Formula  Space group  System  Functional  Remark  Result
CaIr₂In₇  I4/mmm  -  HSE12s  -  computed band gap Eg 0.00 eV
Cs3K2AgSb2  R-3m  -3.6% biaxial strain in the (10-10) plane, other dimensions held  DFT (r2SCAN)  doubtful  harmonic mean of the directional hole effective masses 1.235 m₀
UAgAl  P6₃/mmc  -  hybrid DFT (HSE06)  -  average DOS within approximately ±0.2 eV of the Fermi level 0.334 states/eV per atom; spin polarisation in the vicinity of the Fermi level -3.02 %; largest on-site spin moment 2.451 μB
Ca₂Ag₂Bi₂Se₃S₃  Pm  -  MACE-MPA-0 (machine-learned potential)  -  ΔHf -0.86 eV per atom
ScGa₂BN₄  R3m  lattice fixed to that of ScAl₂BN₄  DFT (r2SCAN)  -  harmonic mean of the directional hole effective masses 0.665 m₀
HfZrIr₂Co₂Cd₂  P-4m2  lattice fixed to that of HfZrIr₂Co₂In₂  hybrid DFT (HSE06)  -  computed band gap Eg 0.00 eV
Zr2PdNiSi4  Pm  -  optB88-vdW  doubtful: it includes the strain energy of another functional's geometry  ΔHf -0.38 eV per atom
ZrNbC  P-3m1  under 10 GPa  r2SCAN-L  -  average DOS within approximately ±0.4 eV of the Fermi level 0.688 states/eV per atom
Ti₃Ru₃IrPt₂Sn₃  Imm2  under uniaxial strain of +2.25% in the [100] direction  HSEsol  -  V/N 15.4 Å³ per atom
ScZrP₂  R-3m  under uniaxial strain of +2.4% in the [0001] direction  PET-MAD-S 1.6 (machine-learned potential)  -  V/N 18.8 Å³ per atom
Ag₈Ge  I4/mmm  -  DFT (r2SCAN)  -  B0 100 GPa
SrCaPd₂CuGe₃  P1  under uniaxial strain of -1% in the [001] direction  DFT (r2SCAN)  -  computed band gap Eg 0.00 eV